Simulation summary

| formula | system | method | remark | segregation energy from its most stable site in bulk Ir, mean per solute atom (negative if bound) [eV] |
|---|---|---|---|---|
| F-decorated asymmetric Σ75 (3 -4 0)/(2 -11 10) GB (52.2°) in fcc Ir | lowest arrangement found, 3.61 solute atoms per nm² | r2SCAN | not checked against measurements; the solute changed the boundary's structure | -2.79 |